At the PBEsol level, PbSi$_5$C$_6$ in P31m shows a density ρ of 5.107 g/cm^3, an average nearest-neighbour interatomic distance of 1.912 Å, a unit cell dimension a of 5.496 Å, a lattice parameter c of 5.216 Å and an average Pb-site bond length (4 nearest neighbors) of 2.223 Å.